Simulation summary

compound & symmetry & case & method & remark & result \\
\hline
gas-phase protolysis Ti(CH3)2Cp2 + HI → Ti(CH3)Cp2I + CH4 & - & - & ωB97X-D3(BJ) & - & reaction entropy at 298 K and 1 bar -4.5 J/(mol K); zero-point contribution to the reaction enthalpy 13.8 kJ/mol \\
amorphous In-Ga oxide (In:Ga = 1:1) & - & In atom (bonded to 6 O; 3.16 Å from the defect) at an O vacancy (charge +2; the missing O was bonded to 2 In and 1 Ga; nearest metals In at 1.9 Å, In at 2.3 Å, Ga at 2.6 Å, Ga at 3.1 Å and In at 3.2 Å) & r²SCAN & not checked against measurements; a learned potential made the glass; without the cell's charged background, about 0.2 eV higher per unit of positive charge; with the core hole its sign may differ & initial-state In 1s binding-energy shift (relative to its element's mean in the defect-free film) -0.56 eV; initial-state In 1s binding-energy shift (relative to the same atom without the defect) -0.03 eV \\
an O vacancy holding one H in amorphous In-Ge oxide (In:Ge = 5:1) & - & charge +1, with H bonded to In at 1.91 Å, In at 1.96 Å, and 2.62 Å from the nearest O & r²SCAN & a learned potential made the glass; this method's wavenumbers just missed their lab check & highest harmonic wavenumber of H 1422 cm-1; Bader charge of H -0.49 e \\
Si(100)-(2×1), with one H on each dimer atom & - & reaction Si-H* + Mn(EtCp)2 → Si-Mn(EtCp)* + EtCpH (ligand exchange on a hydrogen-ended surface), 1.18 nm² cell & rev-vdW-DF2//r2SCAN+rVV10 & not checked against measurements; the path was followed in a higher electronic state & desorption energy of the gaseous product 1.31 eV \\
aqueous HF etching of the Hf–O bond of Hf(OH)$_{3}$-OTi(OH)$_{3}$ (cluster model of doped/mixed HfO$_{2}$) & - & 3 further explicit waters, etchant at 1 mol/L, an alternative to the lowest path found, a path on which the metal first binds the new group & r2SCAN-D4/SMD//B3LYP-D4 & this method missed its lab check; the metal has fewer neighbors than in many solids, so may react far more easily than its film; the metal may hold too few waters; ωB97M-V's barriers on metals are below measured ones; forms with a further bridge, which can be much lower, were left out & Gibbs energy barrier at 25 °C (largest rise from the reactants or any minimum reached first) 76.8 kJ/mol \\
monoclinic gallium oxide & - & Al$_{Ga}$–Be$_{Ga}$ center, charge 0, spin 1/2, on the Ga site with 4 O at a mean 1.84 Å and the Ga site with 6 O at a mean 2.00 Å, about C1 symmetry & HSE06 & - & net spin on all the Al atoms 0.00 electrons; net spin on all the Be atoms -0.01 electrons; net spin on all the Ga atoms -0.02 electrons; net spin on all the O atoms 1.02 electrons \\
WBr5(a) → WBr4(a) + Br(a) on Si-terminated t-WSi2(112) predosed to a coverage of 7.2 H atoms/nm² & - & slab cell with a surface area of 1.24 nm² & harmonic transition-state theory on rev-vdW-DF2 & this method missed its lab check on clean surfaces' barriers; the layer rearranges into a higher form than its reference, and a lower one may exist; any barrier to entering the layer is left out; may be too fast, as any rise to the separated fragments isn't counted & log10 of the reaction probability per collision from the gas (300 °C, if the layer doesn't block it) 0.0 \\
the reaction CH3NH2* → CH3* + NH2* on Al-terminated D023-ZrAl3(110) & - & - & rev-vdW-DF2 & not checked against measurements & reaction energy (each species adsorbed separately) -1.15 eV \\
gas-phase dissociation BMe2(tBu)⁺ → BMe(tBu)⁺ + CH3 & - & - & ωB97M-V//ωB97X-D3(BJ) & not checked against measurements & dissociation energy at 0 K 1.43 eV \\
bare Ru(0001) slab & - & Si atom (bonded to 2 H and 2 N) of intact adsorbed SiH2(NEt2)2, coverage 0.63 per nm² & PBEsol ΔSCF on r2SCAN+rVV10 geometries & not checked against measurements; at best metastable, as a reacted form is lower; a charge-transfer final state, so the main line may lie higher & core-level Si 2p3/2 binding-energy shift (relative to Si bonded to 2 H and 2 N in gaseous SiH2(NEt2)2, after adding the adsorbate-free surface's work function) 0.08 eV \\
PtAl2 & Fm-3m & Br trapped at a vacancy of Al, Br next to 4 Pt and 6 Al & r2SCAN+rVV10 on rescaled r2SCAN geometries & not checked against measurements; the lowest interstitial has a host atom off its site, which may take a high barrier to reach; in the undisturbed crystal it would dissolve less, bind to vacancies much more strongly and perhaps move faster & binding energy of interstitial Br to the vacancy (positive if they attract, without zero-point energy) 1.00 eV; binding energy of interstitial Br to the vacancy (positive if they attract, with zero-point energy from r2SCAN) 0.99 eV \\
α-cristobalite SiO$_{2}$(101) surface with 4.9 single silanol groups per nm² & - & band of the Si-O stretch of O bonded to Si and Zn (one mode per cell) at the reacting site after the step Zn-O-H* + Hf(NMe2)4 → Zn-O-Hf(NMe2)3* + HNMe2 (earlier: ZnMe2 binds at O-H and loses Me as CH4, then H2O replaces the grafted group's Me with OH, releasing CH4), 1.6 nm² cell & r2SCAN+rVV10 & such values missed their lab check in r2SCAN+rVV10; the product may have lower forms & harmonic wavenumber 1090 cm-1; harmonic wavenumber with D in place of H 1088 cm-1 \\
carbon substituting for oxygen near the interface of amorphous HfO$_{2}$ on amorphous InGa$_{3}$Zn$_{2}$O$_{8}$ & - & 1.9 Å into the amorphous InGa3Zn2O8 from interface 1 & HSE06 & one site in one model; one charge is only metastable; the glass itself may hold the carrier; includes a wider rearrangement of the stack; an unsure charge correction; this method missed its lab check & transition level above valence band of amorphous InGa3Zn2O8 (+6/+4) 2.88 eV \\
the gas-phase dissociative electron attachment e⁻ + BMe2(dmp) → BMe2⁻ + dmp & - & dmp: 3-dimethylaminopropyl & ωB97M-V//ωB97X-D3(BJ) & not checked against measurements & thermochemical threshold energy at 0 K 4.92 eV \\
the reaction Mo((CH3)3CN)2Cl2* → Mo((CH3)3CN)2Cl* + Cl* on Mo(110) precovered with 6.8 Cl per nm² & - & 1.75 nm² cell & RPBE//rev-vdW-DF2 & an earlier saddle may be higher & energy of the transition state relative to the gas-phase reactant 1.97 eV \\
gallium arsenide & - & Ti$_{i}$, charge +1, 3 unpaired electrons & HSE06 & - & distance from Ti to Ga (the 4 nearest Ga) 2.62 Å; stretching force constant between Ti and Ga (the 4 nearest Ga) 3.7 eV/Å²; distance from Ti to As (the 6 nearest As) 2.85 Å; stretching force constant between Ti and As (the 6 nearest As) 2.3 eV/Å² \\
palladium silicide & No. 189 & Ge$_{Pd}$, the lowest of the inequivalent sites, rich limits set by the pure elements or spontaneous vacancies, ignoring other compounds & PBEsol on r2SCAN geometries & not checked against measurements & solution energy (Pd-rich, Ge from bulk Ge) 1.71 eV; solution energy (Si-rich, Ge from bulk Ge) 0.57 eV \\
molybdenum disilicide & No. 139 & migration of the Ga interstitial & r²SCAN & not checked against measurements & migration barrier (within the (001) plane) 0.46 eV; migration barrier (in all three dimensions) 2.83 eV \\
Al(CH3)2Cl adsorbed on Al/Co-terminated CoAl(110) precovered with 3.3 PF3 per nm² & - & 0.91 nm² cell & RPBE//rev-vdW-DF2 & the same calculation in rev-vdW-DF2 missed its lab check on clean surfaces; an adsorbate has partly split & adsorption energy (negative if bound) 0.48 eV \\
the gas-phase protolysis IrH(CO)4 + HI → IrI(CO)4 + H2 & - & - & ωB97M-V on a saddle from the learned potential OrbMol-v2 & not checked against measurements; DFT didn't confirm this saddle & transition-state electronic energy relative to the separated reactants (singlet path) 135.2 kJ/mol \\
aqueous SiF$_{3}$-OSi(OH)$_{3}$ + HF reaction (Si–O cleavage, SiO$_{2}$ cluster model) & - & 6 further explicit waters, etchant at 1 mol/L, associative path & ωB97M-V/C-PCM//B3LYP-D4 & this method missed its lab check & Gibbs energy of the third intermediate relative to the separated reactants (adduct, 25 °C) -5.3 kJ/mol; Gibbs energy of the fourth transition state relative to the separated reactants (Si-O breaks and H transfer, 25 °C) 23.3 kJ/mol; Gibbs energy of the product complex relative to the separated reactants (25 °C) 16.4 kJ/mol \\
amorphous indium gallium zinc oxide with an atomic ratio of In:Ga:Zn = 2:1:3 & - & O atom (bonded to 2 In, 1 Ga and 1 Zn; to 1 In, 1 Ga and 1 Zn without the defect; 3.43 Å from the defect) at an O vacancy (charge +2; the missing O was bonded to 2 Ga and 2 Zn; nearest metals Ga at 2.1 Å, Zn at 2.2 Å, Zn at 2.4 Å, Ga at 2.4 Å and Zn at 3.2 Å) & r²SCAN & not checked against measurements; a learned potential made the glass; without the cell's charged background, about 0.2 eV higher per unit of positive charge; with the core hole its sign may differ & initial-state O 1s binding-energy shift (relative to its element's mean in the defect-free film) 0.20 eV; initial-state O 1s binding-energy shift (relative to the same atom without the defect) 0.14 eV \\
fragmentation of adsorbed CH$_{2}$NH$_{2}$ into CH$_{2}$ and NH$_{2}$ adspecies on Al-terminated Ni$_{2}$Al$_{3}$(10$\bar{1}$1) & - & - & RPBE//rev-vdW-DF2 & not checked against measurements & reaction energy (each species adsorbed separately) -1.17 eV \\
(111) facet of SrF$_{2}$ & - & reaction Sr* + 2 F* + SiI4(g) → Sr vacancy + SrFI(g) + SiFI3(g) at a top Sr atom (originally bonded to 7 F), 1.29 nm² cell & RPBE//r2SCAN+rVV10 & r2SCAN+rVV10 missed its lab check on which materials etch & overall reaction energy per atom removed 4.19 eV \\